Q: What does r2SCAN give for ZnBa2NAs (space group P2_1/m, no. 11) (remark: without LO-TO splitting)?
A: The highest-frequency Γ mode without LO–TO splitting is 548 cm^-1.

Q: What does LDA give for NiSn2F6 (space group P-3, no. 147)?
A: The highest spin magnetic moment among all atomic sites is 1.611 μB and the mh* (harmonic average over directions) is 3.841 m_e.